First-principles data

Formula, Case, Method, Remark, Result, experiment
beta-elemental tin, +1% biaxial strain in the (110) plane, PET-OMAD-S (machine-learned potential), without LO-TO splitting, highest Γ-point phonon frequency 129 cm-1, "Sn (β-Sn, I41/amd): highest zone-centre phonon 126.6 cm⁻¹ (Γ5 mode, zero-pressure value of fit to pressure data, Raman spectroscopy)"
K2NiF4-type dibarium stannate, -, SCAN, -, theoretical band gap 3.3 eV, -